Calculated properties

We ran ωB97X-D3(BJ) on the transition state of the gas-phase addition MoO2(acac)2 + H2 → MoH(O)(acac)2(OH) (singlet path; acac: acetylacetonate) and found that its imaginary-mode wavenumber (magnitude) is 1656 cm⁻¹, its r_Mo–H (extra reactant–reactant bond) is 1.85 Å, its Mo-H MBO (additional reactant–reactant bond) is 0.23 and its sum of Hirshfeld charges on the atoms of the first reactant is -0.04 e. When gaseous WO(OMe)2 (name: dimethoxooxotungsten) is calculated with CCSD(T)//ωB97X-D3(BJ) (remark: not checked against measurements), the vertical IP is 7.40 eV, the IE_ad is 7.27 eV, the adiabatic electron affinity is 0.50 eV and the anion vertical electron detachment energy (VEDE) is 1.20 eV.